Computed values

the gas-phase dissociative electron attachment e⁻ + SnH2(NH3) → SnH2⁻ + NH3 by B2GP-PLYP-D3(BJ)//ωB97X-D3(BJ) (remark: not checked against measurements) -> thermochemical threshold energy at 0 K -0.31 eV
clean W(110) surface, reaction Hf(NMe2)4 → C8H23HfN4* + H* (by C-H scission; Hf(NMe2)4 = tetrakis(dimethylamido)hafnium) at a full inhibitor layer of (diethylamino)trimethylsilane (bound by SiMe3(NEt2) → SiC7H18N* + ½ H2; 2.0 per nm²), less one molecule per cell,, A = 1.48 nm², P = 10 Pa by transition-state theory on optB88-vdW//r2SCAN+rVV10 (remark: not checked against measurements; an unconfirmed saddle; with estimated vibrations) -> log10 of the net rate per site in s⁻¹, ignoring competing reactions (150 °C) 4.1, log10 of the net rate per site in s⁻¹, ignoring competing reactions (250 °C) 4.1, log10 of the net rate per site in s⁻¹, ignoring competing reactions (350 °C) 4.0
Ru at the Cu(111)/β-Si$_3$N$_4$(0001) coincidence interface, interfacial solute density of one atom per 0.50 nm², 9:1 surface cells in coincidence at 0°, Si$_3$N$_4$ side strained by -0.3% and -0.3% by RPBE (remark: not checked against measurements; an idealized interface, with no sites tried inside the Si3N4) -> segregation energy from a substitutional site in bulk Cu (negative if bound) (most stable site) -0.40 eV
C in place of one Ti atom 1.8 Å below the Si-terminated C54-TiSi2(111) surface, axes a < b < c, C relaxes off the site by BEEF-vdW on rescaled rev-vdW-DF2 geometries (remark: the same calculation in rev-vdW-DF2 missed its lab check on pure metals; the clean surface is partly reconstructed) -> substitution energy (C taken from gaseous CH4 minus 2 H2, Ti returned to solid Ti) 5.19 eV
the aqueous cleavage of the Hf-O bond of Hf(OH)3-OHf(OH)3 (a cluster model of HfO2) by OH⁻, 1 further explicit water, etchant at 1 mol/L, hydrolysis by PBE0-D3(BJ)/SMD//B3LYP-D4 (remark: this method missed its lab check; the metal has fewer neighbors than in many solids, so may react far more easily than its film; the metal may hold too few waters; with so few waters the separated reactants lie too high, so the etchant seems too reactive; ωB97M-V's barriers on metals are below measured ones; forms with a further bridge, which can be much lower, were left out) -> Gibbs energy barrier at 25 °C (largest rise from the reactants or any minimum reached first) 48.5 kJ/mol, log10 of the Eyring rate per bond in s⁻¹ (25 °C, 1 mol/L of etchant) 4.3
vacant O site at the 180° domain wall lying in the (010) plane of the polar o-phase (Pca2₁) of Hf$_{0.5}$Zr$_{0.5}$O$_2$, with the tetragonal pattern reversed and the polar layers in register, which is locally Pbca, cations ordered in planes that alternate along c, charge +2, defect at (0.25, 0.25, 0.25) of the non-polar parent's cell, 4-fold O site, one defect per 53 Å² of wall by r2SCAN+rVV10 (remark: not checked against measurements; uncorrected for its images' field, which can attract the wall) -> binding energy to the wall (positive if they attract) -0.002 eV, size of its energy difference between the two domains 0.070 eV
polar orthorhombic (Pca21) HfO$_2$ with Bi on 12.5% of the cation sites and compensating vacancies on 3.12% of the O sites, fully relaxed at zero stress, one Hf$_{28}$Bi$_4$O$_{62}$ special quasirandom structure, uniform switching path that exchanges the polar and spacer layers by r2SCAN+rVV10 -> mean travel of the anions relative to the cations 0.484 Å, effective charge of an anion over its travel -1.90 e
gaseous ZrCl4(C2H4), name: tetrachloro(ethylene)zirconium by B2GP-PLYP-D3(BJ)//ωB97X-D3(BJ) (remark: not checked against measurements; DFT may falsely share the charge between the ion's pieces) -> adiabatic ionization energy (the cation is in loosely held pieces) 9.78 eV
diamond cubic Si, Re$_{Si}$, charge 0, spin 1/2, about D2d symmetry, nucleus: Si with 4 Si at 2.35 to 2.36 Å, 4.52 Å from the atom with the most spin, mean of 4 alike by DFT-HSE06 (remark: a mean over unlike nuclei or directions; the isotropic part lacks core polarization) -> principal ²⁹Si hyperfine value (smallest in size) 0.72 MHz, principal ²⁹Si hyperfine value (middle in size) 1.07 MHz, principal ²⁹Si hyperfine value (largest in size) 1.27 MHz
gaseous V(NEtMe), name: (ethylmethylamido)vanadium by ωB97M-V//ωB97X-D3(BJ) -> V 4s share of the extra electron's orbital in the relaxed anion 75 %, share of the extra electron's orbital in the relaxed anion that lies outside the free atoms' occupied shells 19 %, root-mean-square radius of the extra electron's orbital in the relaxed anion 2.7 Å
InP$_3$ (No. 166), DFT-r2SCAN optimised crystal structure by HSE06 + Boltzmann transport with a constant mean free path (remark: the same calculation in r2SCAN missed its lab check; the mean Hall coefficient's sign depends on the scattering that is assumed) -> ordinary weak-field Hall coefficient at 295 K (negative if electron-like) (field along a) 13.2 ×10⁻¹⁰ m³/C, ordinary weak-field Hall coefficient at 295 K (negative if electron-like) (field along c) -0.532 ×10⁻¹⁰ m³/C, ordinary weak-field Hall coefficient at 295 K (negative if electron-like) (averaged over directions) 8.62 ×10⁻¹⁰ m³/C
F/RuAl(110) with 12.0 F atoms nm⁻² adsorbed on the originally clean surface, cell area 1.00 nm² by r2SCAN+rVV10 (remark: a rebuilt layer, which a real surface needn't reach; r2SCAN+rVV10's magnetism here may be an artefact) -> mean Bader charge (added F bonded to 2 Al) -0.93 e, mean F-Al bond length (added F bonded to 2 Al) 1.850 Å
zinc-blende GaAs, Nb$_{Ga}$ by DFT-r2SCAN (remark: the spin is unsure) -> unpaired electrons (charge +1) 1, unpaired electrons (charge 0) 2, local moment on the Nb atom (charge +1, in its PAW sphere) 0.73 μB, local moment on the Nb atom (charge 0, in its PAW sphere) 1.32 μB
the gas-phase reaction BMe2F → BMeF + Me by ωB97M-V//PBE0-D3(BJ) (remark: not checked against measurements) -> bond dissociation enthalpy at 298 K 450.1 kJ/mol, Gibbs energy of reaction at 298 K and 1 bar 401 kJ/mol, Gibbs energy of reaction at 500 K and 1 bar 367 kJ/mol, Gibbs energy of reaction at 700 K and 1 bar 333 kJ/mol
AlCl3 adsorbed on amorphous SiO2 with 4.1 OH per nm², coverage 0.69 per nm², intact by rev-vdW-DF2//r2SCAN+rVV10 (remark: the same calculation in r2SCAN+rVV10 missed its lab check; one small patch, and a learned potential made the glass; counts from the monomer, though the vapour can be largely dimers; the surface is metastable, as it has a lower form) -> adsorption energy (negative if bound) -1.65 eV
InGaZnO$_4$ in the R3m structure with 25% Zr occupancy of the Ga positions (dopant density 3.1×10²¹ cm⁻³), layered Ga/Zn ordering, periodically repeated neutral impurities, r2SCAN lattice of the pure host crystal, spin-orbit coupling not included by LAK on r2SCAN geometries (remark: the same calculation in HSE06 missed its lab check) -> calculated change in the band gap (undoped host with as many electrons in jellium) 0.034 eV, rise of the absorption edge (undoped host with as many electrons in jellium) 2.003 eV, optical effective mass (undoped host with as many electrons in jellium) 0.644 m_e, unscreened plasma energy (undoped host with as many electrons in jellium) 2.56 eV
formation of the C$_6$H$_6$⁺/Ru(C$_4$H$_6$)⁻ ion pair in electron collisions with free Ru(C$_6$H$_6$)(C$_4$H$_6$) molecules, ligand: butadiene by ωB97M-V//ωB97X-D3(BJ) (remark: not checked against measurements) -> thermochemical threshold energy at 0 K 11.79 eV
ordered Sc$_{0.125}$Al$_{0.875}$N (No. 8), C$_{Al}$, alloy with ordered site occupancy, 2a crystallographic site with 4 adjacent nitrogen atoms, 1.91 Å away on average by DFT-r2SCAN (remark: this charge state isn't settled) -> Bader charge of the C atom (defect charge -3) -0.45 e
BP (No. 216), 30° Shockley partial, Burgers vector 1/6⟨112⟩, line along ⟨110⟩, glide plane (111), core structure: glide set, with its core atoms paired along the line, dipole array with cores 15 Å apart by dielectric-dependent r2SCAN hybrid on r2SCAN geometries (remark: not checked against measurements) -> line energy (core, elastic and stacking fault parts, mean of the B and P cores) 0.820 eV/Å
HF on C-type (bixbyite) In$_2$O$_3$(111) after fluorination to 3.4 bridging F per square nanometre, non-dissociative adsorption, θ = 0.56 nm⁻² by r2SCAN+rVV10 (remark: partly dissociated, with a bond stretched by over 18%; at best metastable, as a reacted form is lower in r2SCAN+rVV10; a bond of the surface opens) -> net Bader charge on the adsorbate -0.03 e, vacuum level shift on adsorption 0.15 eV
the gas-phase reaction TeMe(OiPr) → TeMe + OiPr by a collision-limit estimate on CCSD(T)//PBE0-D3(BJ) (remark: not checked against measurements; spin-orbit coupling is treated only roughly) -> log10 of an upper bound on the high-pressure rate constant in s⁻¹ (200 °C) -6.2, log10 of an upper bound on the high-pressure rate constant in s⁻¹ (300 °C) -1.9, log10 of an upper bound on the high-pressure rate constant in s⁻¹ (400 °C) 1.2
uncharged aqueous species [Cu(C$_5$H$_8$NO$_2$)(H$_2$O)], distorted T-shaped, singlet, ligand bound by 1 amine N and 1 carboxyl O; ligand, in any protonation state: L-prolinate by B3LYP-D4/C-PCM with no outer waters -> bond length from Cu to the ligand's amine N 1.973 Å, bond length from Cu to the ligand's carboxyl O 2.210 Å, bond length from Cu to water 1.966 Å
appearance of F⁺ from gaseous InF(NH$_2$) under electron impact (co-products: In(NH$_2$) + 2 e⁻) by r2SCAN-D4//ωB97X-D3(BJ) (remark: not checked against measurements) -> thermochemical threshold energy at 0 K 20.86 eV
(111)-oriented CoSi$_2$ with a bare surface ending in the atomic planes Si, Co, Si, Sn atom (in C6H18N3Sn; bonded to 3 N, and to Co and 2 Si of the surface) of reacted Sn(NMe2)4 (split into C6H18N3Sn (on Co and Si) and C2H6N (on Si)), adsorbed at a surface density of 0.91 × 10¹⁴ per cm² by r2SCAN ΔSCF on r2SCAN+rVV10 geometries (remark: not checked against measurements; other products may be lower) -> core-level Sn 3d5/2 binding-energy shift (relative to Sn bonded to 4 N in gaseous Sn(NMe2)4, after adding the adsorbate-free surface's work function) -0.11 eV, initial-state part of the Sn 3d5/2 shift (relative to Sn bonded to 4 N in gaseous Sn(NMe2)4, after adding the adsorbate-free surface's work function) 2.38 eV, final-state (screening) part of the Sn 3d5/2 shift (relative to Sn bonded to 4 N in gaseous Sn(NMe2)4, after adding the adsorbate-free surface's work function) -2.49 eV